{"compound": "ZnCd4O5", "space_group": "R3m", "method": "hybrid DFT (HSE06)", "mean atomic volume [Å3/atom]": 15.4}